Calculated properties

r2SCAN+rVV10 predicts that orthorhombic Cd3MnTe4 (space group #25) (remark: doubtful: it includes the strain energy of another functional's geometry) has a formation energy of -0.52 eV per atom.
DFT-PBE gives In4AlSb5 (space group Imm2) (+1.12% shear strain between [100] and [001]) (remark: doubtful: so small a gap may close between the k-points) a calculated band gap of 0.04 eV.
DFT (r2SCAN) gives In3AlSb4 (space group Cm) a volume of 33.7 Å³ per atom.
DFT-PBE gives rhombohedral ordered GaAs0.4Sb0.6 (space group #160) (+3% [0001] uniaxial strain, lateral dimensions fixed) a mean distance to the nearest neighbour of 2.607 Å, a shortest distance from As to its first shell of neighbours of 2.529 Å and a longest distance from As to its first shell of neighbours of 2.592 Å.
PBE+U predicts that hexagonal GdNiAl9 (space group #194) has a formation energy of -0.25 eV per atom.
DFT (LDA) gives trigonal ScIn2Al3N6 (space group #157) a mean electron effective mass of 0.32 electron masses.
DFT-PBEsol gives triclinic YLaSiGeO7 (space group #1) a lattice constant a of 4.821 Å, a lattice constant b of 5.794 Å, a lattice constant c of 5.851 Å, a density of 4.705 g/cm³, a mean distance to the nearest neighbour of 1.796 Å and a shortest distance from La to its first shell of neighbours of 2.331 Å.
HSE06@PBE gives Hf3ZrS8 (space group C2/m) (+3% uniaxial strain along [001], other dimensions held) a calculated smallest direct gap of 1.852 eV.
DFT (r2SCAN) gives tetragonal La2NiSiSe6 (space group #123) (under 5 GPa) a volume of 21.4 Å³ per atom.
PET-OMat-S+D3(BJ) (machine-learned potential) gives Zr2GeSiO8 (space group I-4) (+2% biaxial strain in the (100) plane) a volume of 10.5 Å³ per atom.
DFT-PBEsol gives LaPt4In (space group F-43m) (+0.5% biaxial strain in the (001) plane) a density of states within about 0.2 eV of the Fermi level of 0.472 states/eV per atom, an energy relative to the unstrained cell of 0.594 meV/atom and a mean in-plane stress, positive in tension of 1.016 GPa.
DFT (LDA) predicts that a 2D form of SnS has an ionization potential of 4.61 eV.
rSCAN gives orthorhombic PdNiAg2 (space group #47) (ferromagnetic) (remark: doubtful) a density of states within about 0.4 eV of the Fermi level of 0.787 states/eV per atom and a spin polarisation near the Fermi level of -59.58 %.
DFT-PBEsol gives monoclinic ordered Hf1.5Zr1.5O (space group #5) (biaxial ε∥ = -1%, (001) plane) a longest distance from O to its first shell of neighbours of 2.254 Å and a strain normal to the (001) plane of 0.798 %.
rSCAN predicts that orthorhombic ordered Ga0.25Al0.75Sb (space group #25) (remark: doubtful: it includes the strain energy of another functional's geometry) has a formation energy of 0.08 eV per atom.
DFT-PBEsol predicts that rhombohedral PdCoOS (space group #160) (biaxial ε∥ = -2%, (11-20) plane) has a strain normal to the (11-20) plane of 2.233 %.